Simulation summary

With r2SCAN+rVV10, we obtain for C$_5$H$_3$BrN$_2$S in P2$_1$/c an electron effective mass m$_n$* (density of states) of 7.3 m₀, a N$_c$ at 300 K of 4.9e+20 cm^-3, a splitting between the lowest and second-lowest conduction bands of 0.00 eV, a hole effective mass of 8.5 m₀, a m$_{dh}$* of 11 m₀ and an effective density of states in the valence band at 300 K of 9e+20 cm^-3.

Calculations on TiPu$_2$Tl$_3$S$_6$ in C2/m with r²SCAN yield a magnetic moment of 0.9 Bohr magnetons per atom.

With r²SCAN, we obtain for LiTlTeS3 in Cmcm a volume of 23 Å^3/atom.

Calculations on AuMo$_2$Ta$_3$ in P4/mmm with r²SCAN yield a mean atoms-in-molecules (AIM) basin volume for Ta of 15.2 Å^3, a mean atoms-in-molecules (AIM) basin volume for Mo of 17.6 Å^3 and a mean atoms-in-molecules (AIM) basin volume for Au of 21.3 Å^3.

Calculations on ZnPtTi in P6$_3$/mmc with r²SCAN yield a mean atoms-in-molecules (AIM) basin volume for Ti of 10.3 Å^3, a mean atoms-in-molecules (AIM) basin volume for Pt of 22.1 Å^3 and a mean atoms-in-molecules (AIM) basin volume for Zn of 12.0 Å^3.

Calculations on SbBO$_3$ in P2$_1$/c with r2SCAN+rVV10 yield an elastic modulus c$_{46}$ of -19.7 GPa.

With r2SCAN+rVV10, we obtain for HgC$_{10}$N$_2$H$_8$Br$_2$ in Cmmm an unsigned quadrupole coupling constant (QCC) of Br of 105 MHz and a highest zero-field quadrupole resonance frequency of the Br nuclei of 53.9 MHz.

With r²SCAN, we obtain for MoMgSc in P4/nmm a mean atoms-in-molecules (AIM) basin volume for Sc of 13.7 Å^3, a mean atoms-in-molecules (AIM) basin volume for Mg of 23.6 Å^3 and a mean atoms-in-molecules (AIM) basin volume for Mo of 23.6 Å^3.